Computed values

CuPt7 (Fm-3m, No. 225), at 600 K
functional: DFT (r2SCAN)
heat-carrier mean free path (median): 5.1 nm
thermal-conductivity-weighted median phonon group velocity: 1.7 km/s
median lifetime of the phonons responsible for heat conduction: 2.5 ps